DFT results

| compound | symmetry | functional | result |
|---|---|---|---|
| C₇H₇KO₆S | P1̄ | r2SCAN+rVV10 | enthalpy of formation -0.75 eV atom⁻¹ |
| ordered Ba₀.₂₅Sr₀.₅Ca₀.₂₅ | Pmm2 | DFT-r2SCAN | stiffness coefficient c11 21.4 GPa; stiffness coefficient c12 12.2 GPa; stiffness coefficient c13 3.3 GPa; stiffness coefficient c22 12.3 GPa; stiffness coefficient c23 9.8 GPa; stiffness coefficient c33 21.2 GPa |